Simulation summary

[transition-state theory on r2SCAN+rVV10 with PBEsol's prefactor] lone Al atom adsorbed on Ti(0001) with both in-plane lattice constants expanded by 3% (remark: not checked against measurements; only a scale, as the barrier is under 3 kT): surface-diffusion hop rate per path, lowest-barrier direction, 25 °C = 1.4e+12 s⁻¹, surface-diffusion hop rate per path, lowest-barrier direction, 100 °C = 1.7e+12 s⁻¹, surface-diffusion hop rate per path, lowest-barrier direction, 250 °C = 2.3e+12 s⁻¹, surface-diffusion hop rate per path, lowest-barrier direction, 400 °C = 2.7e+12 s⁻¹